compound; system; functional; remark; harmonic wavenumber of the band's lowest mode [cm-1]; harmonic wavenumber of the band's highest mode [cm-1]
α-cristobalite SiO2(101) with 4.9 single silanols per nm²; band of the O-H stretch of weakly hydrogen-bonded OH bonded to Si (2 modes per cell) at the reacting site before the step O-HfCl3* + HCOOH → O-HfCl2(O2CH)* + HCl (earlier: HfCl4 binds at O-H and loses Cl as HCl), 1.6 nm² cell; r2SCAN+rVV10; such values missed their lab check in r2SCAN+rVV10; 3776; 3783